Nb8Mn3Fe5 (Pm-3m) / LDA (remark: doubtful: it includes the strain energy of another functional's geometry) / excess enthalpy over a mechanical mixture of Pm$\bar{3}$m NbMn and Pm$\bar{3}$m NbFe: 4.223 meV/atom